compound; symmetry; method; heat of formation [eV/atom]
La2Cu3AuAl4; #115; r2SCAN; -0.51
SrNiSn2Ge; I4mm; r2SCAN; -0.45